DFT results

Task: estimate the DFT-r2SCAN result for orthorhombic perovskite strontium zirconate (space group Pnma, No. 62).
Answer: cohesive energy (Ec) 6.79 eV/atom

Task: estimate the r²SCAN+rVV10 result for chalcopyrite zinc germanium phosphide (space group I-42d, No. 122).
Answer: cohesive energy (Ec) 3.49 eV/atom

Q: What does DFT-r2SCAN give for NbN (space group Fm-3m)?
A: The cohesive energy (Ec) is 6.72 eV/atom.
Experiment gives NbN (Fm-3m) a cohesive energy of 7.405 eV per atom (NaCl type).

Q: What does DFT-r2SCAN give for columbite nickel niobate?
A: The cohesive energy (Ec) is 6.39 eV/atom.